Calculated properties

AgNi₅ (Pmmm) (keeping the AgCu₅ lattice) was studied in PBEsol+DMFT, where its largest persistent d-electron local moment in the paramagnet equals 0.451 μ_B, its maximum equal-time d-shell moment equals 1.047 μ_B and its quasiparticle mass renormalisation equals 2.785.
Within PBEsol+DMFT, PdSnF₆ (R3̄) is found to have a largest persistent d-electron local moment in the paramagnet of 1.848 μ_B and a maximum equal-time d-shell moment of 1.887 μ_B.
Within PBEsol+DMFT, ZrTaCoSi2 (F222) is found to have a largest persistent d-electron local moment in the paramagnet of 0.645 μ_B, a maximum equal-time d-shell moment of 1.525 μ_B and a quasiparticle mass renormalisation of 1.516.
MgCd₂CoO₄ (R3m) was studied in PBEsol+DMFT (remark: not the ground state), where its largest persistent d-electron local moment in the paramagnet equals 2.864 μ_B and its maximum equal-time d-shell moment equals 2.887 μ_B.
Hf₂Mo (Cmcm) (under uniaxial strain of +1% in the [010] direction) was studied in PBEsol+DMFT, where its largest persistent d-electron local moment in the paramagnet equals 0.168 μ_B, its maximum equal-time d-shell moment equals 1.724 μ_B and its quasiparticle mass renormalisation equals 1.068.
BaCo₂Ge₂ (I4/mmm) was studied in PBEsol+DMFT, where its largest persistent d-electron local moment in the paramagnet equals 0.103 μ_B, its maximum equal-time d-shell moment equals 1.399 μ_B and its quasiparticle mass renormalisation equals 1.262.
CaMnSe₂O₈ (C2/m) was studied in PBEsol+DMFT, where its largest persistent d-electron local moment in the paramagnet equals 4.852 μ_B and its maximum equal-time d-shell moment equals 4.867 μ_B.
Within PBEsol+DMFT, Co₂N (Pnnm) is found to have a largest persistent d-electron local moment in the paramagnet of 0.296 μ_B, a maximum equal-time d-shell moment of 1.548 μ_B and a quasiparticle mass renormalisation of 1.638.
Within PBEsol+DMFT, CaPdO3 (R-3) is found to have a largest persistent d-electron local moment in the paramagnet of 0.000 μ_B and a maximum equal-time d-shell moment of 1.110 μ_B.
TiTa2C2 (Immm) was studied in PBEsol+DMFT, where its largest persistent d-electron local moment in the paramagnet equals 0.091 μ_B, its maximum equal-time d-shell moment equals 1.559 μ_B and its quasiparticle mass renormalisation equals 1.048.
Within PBEsol+DMFT, VFeSb (P6₃/mmc) (under uniaxial strain of +1.5% in the [11̄00] direction) is found to have a largest persistent d-electron local moment in the paramagnet of 0.672 μ_B, a maximum equal-time d-shell moment of 2.023 μ_B and a quasiparticle mass renormalisation of 1.700.
YRhNi2 (C2/m) was studied in PBEsol+DMFT, where its largest persistent d-electron local moment in the paramagnet equals 0.253 μ_B, its maximum equal-time d-shell moment equals 1.159 μ_B and its quasiparticle mass renormalisation equals 1.829.
YCoIn₅ (P4/mmm) was studied in PBEsol+DMFT, where its largest persistent d-electron local moment in the paramagnet equals 0.121 μ_B, its maximum equal-time d-shell moment equals 1.383 μ_B and its quasiparticle mass renormalisation equals 1.172.
Within PBEsol+DMFT, Pt₂NiGa (P4/mmm) (strained +2.25% in shear between [001] and [100]) is found to have a largest persistent d-electron local moment in the paramagnet of 0.346 μ_B, a maximum equal-time d-shell moment of 1.042 μ_B and a quasiparticle mass renormalisation of 1.760.
Within PBEsol+DMFT, MoIr (Cmmm) is found to have a largest persistent d-electron local moment in the paramagnet of 0.100 μ_B, a maximum equal-time d-shell moment of 1.762 μ_B and a quasiparticle mass renormalisation of 1.075.
Within PBEsol+DMFT, ZrTiZn₄ (F4̄3m) is found to have a largest persistent d-electron local moment in the paramagnet of 1.122 μ_B, a maximum equal-time d-shell moment of 1.973 μ_B and a quasiparticle mass renormalisation of 1.688.
Within PBEsol+DMFT, CuBC₄N₄ (P4̄3m) is found to have a largest persistent d-electron local moment in the paramagnet of 0.000 μ_B and a maximum equal-time d-shell moment of 0.348 μ_B.
Within PBEsol+DMFT, CuSn₃O₄ (Amm2) (keeping the CdSn₃O₄ lattice) is found to have a largest persistent d-electron local moment in the paramagnet of 0.833 μ_B and a maximum equal-time d-shell moment of 0.937 μ_B.
W₂CrSi₂C₅ (P3m1) (keeping the W₂HfSi₂C₅ lattice) was studied in PBEsol+DMFT, where its largest persistent d-electron local moment in the paramagnet equals 1.487 μ_B, its maximum equal-time d-shell moment equals 2.354 μ_B and its quasiparticle mass renormalisation equals 2.364.
Ta2Mo (P-3m1) was studied in PBEsol+DMFT, where its largest persistent d-electron local moment in the paramagnet equals 0.078 μ_B, its maximum equal-time d-shell moment equals 1.732 μ_B and its quasiparticle mass renormalisation equals 1.032.
BaCoCuP₂ (I4̄m2) was studied in PBEsol+DMFT, where its largest persistent d-electron local moment in the paramagnet equals 0.317 μ_B, its maximum equal-time d-shell moment equals 1.450 μ_B and its quasiparticle mass renormalisation equals 1.286.
La₂Rh₄NiPdB₂ (I4/mmm) was studied in PBEsol+DMFT, where its largest persistent d-electron local moment in the paramagnet equals 0.037 μ_B, its maximum equal-time d-shell moment equals 1.201 μ_B and its quasiparticle mass renormalisation equals 1.090.
NaNiO₂ (P2₁/c) (strained +1.5% in shear between [100] and [010]) was studied in PBEsol+DMFT, where its largest persistent d-electron local moment in the paramagnet equals 1.000 μ_B, its maximum equal-time d-shell moment equals 1.368 μ_B and its quasiparticle mass renormalisation equals 3.810.
Within PBEsol+DMFT, V3Mo3Au2 (R32) (on the lattice of V3Mo3Ni2) is found to have a largest persistent d-electron local moment in the paramagnet of 0.363 μ_B, a maximum equal-time d-shell moment of 1.877 μ_B and a quasiparticle mass renormalisation of 1.312.